Calculated properties

HfSeS₂ [#11] by DFT-HSE06 -> calculated min. direct gap 1.75 eV